Crystal & Space group & System & Method & Remark & Result \\
\hline
tungsten carbide & P-6m2 & Mg dissolved, chemical potentials bounded by the elemental phases or spontaneous vacancy formation, competing compounds not considered & PBEsol on r2SCAN geometries & not checked against measurements & equilibrium activation energy for diffusion by the interstitial mechanism, relative to its most stable site (W-rich limit) 7.35 eV; equilibrium activation energy for diffusion by the interstitial mechanism, relative to its most stable site (C-rich limit) 7.85 eV \\
TiSi2 & Fddd & dissolved Pd, rich limits set by the pure elements or spontaneous vacancies, ignoring other compounds & optB86b-vdW on r2SCAN geometries & not checked against measurements & equilibrium activation energy for diffusion by the interstitial mechanism, relative to its most stable site (Ti-rich limit) 2.64 eV; equilibrium activation energy for diffusion by the interstitial mechanism, relative to its most stable site (Si-rich limit) 3.01 eV \\
Ta2N & P-31m & dissolved Sn, rich limits set by the pure elements or spontaneous vacancies, ignoring other compounds & DFT (r2SCAN) & not checked against measurements & equilibrium activation energy for diffusion by the interstitial mechanism, relative to its most stable site (Ta-rich limit) 6.97 eV; equilibrium activation energy for diffusion by the interstitial mechanism, relative to its most stable site (N-rich limit) 8.52 eV \\
divanadium nitride & P-31m & Ru dissolved, chemical potentials bounded by the elemental phases or spontaneous vacancy formation, competing compounds not considered & DFT (r2SCAN) & not checked against measurements & equilibrium activation energy for diffusion by the interstitial mechanism, relative to its most stable site (V-rich limit) 4.75 eV; equilibrium activation energy for diffusion by the interstitial mechanism, relative to its most stable site (N-rich limit) 6.39 eV \\